At the r²SCAN (VASP, relaxed, k points: 4) level, As for Si in plane 5 (site 1, with 4 Si as neighbours) at a contact of amorphous Ti0.50Si0.50 on Si, sample 11 shows a segregation energy ΔE_seg vs. bulk of -0.265 eV, an electron barrier height shift of -0.520 eV and a V_doped − V_undoped of 1.23 Å^3.
According to PET-MAD (a learned potential, unrelaxed), S_Si on the film side of the a-Ti0.50Si0.50/Si contact (sample 13, site 12, coordinated by 7 Ti) has a segregation energy ΔE_seg vs. bulk of -2.14 eV.
At the PET-MAD (a learned potential, unrelaxed) level, S substituting for Si on the film side of the a-Ti0.50(Si,Ge)0.50/Si0.5Ge0.5 contact (site 1, coordinated to 1 Ti, 1 Ge and 3 Si, sample 12) shows a segregation energy ΔE_seg vs. bulk of -1.00 eV.
At the PET-MAD (a learned potential, unrelaxed) level, Ga for Si in plane 3 (site 2, with 4 Si as neighbours) at a contact of amorphous Ti0.50Si0.50 on Si, sample 22 shows a segregation energy ΔE_seg vs. bulk of -0.00298 eV.
According to r²SCAN (VASP, relaxed), substitutional B on Ge site 5 of plane 2, with 3 Ge and 1 Si nearest neighbors, in wide sample 9 of an amorphous Ti0.50(Si,Ge)0.50 contact to Si0.5Ge0.5 has a segregation energy ΔE_seg vs. bulk of 0.275 eV, an electron barrier height shift of 0.172 eV and a V_doped − V_undoped of -12.6 Å^3.
At the r²SCAN (our DFT code, unrelaxed) level, wide model 1 of the a-Ti0.50Si0.50/Si interface with B_Si in plane 5 (site 8, 4 Si in the first shell) shows a segregation energy ΔE_seg vs. bulk of -0.649 eV and an electron barrier height shift of 0.462 eV.
At the r²SCAN (VASP, relaxed) level, Ga replacing Si in atomic layer 5 of the interface between amorphous Ti0.50(Si,Ge)0.50 and Si0.5Ge0.5 (site 3, coordinated to 1 Ge and 3 Si, wide sample 3) shows a segregation energy ΔE_seg vs. bulk of -0.101 eV, an electron barrier height shift of 0.333 eV and a V_doped − V_undoped of 1.55 Å^3.
According to r²SCAN (VASP, relaxed, spin orbit: False), In in a void on the film side of the a-Ti0.50Si0.50/Si interface (sample 11, site 1, coordinated by 3 Ti and 6 Si) has a segregation energy ΔE_seg vs. bulk of -1.52 eV, an electron barrier height shift of -0.134 eV and a V_doped − V_undoped of 10.7 Å^3.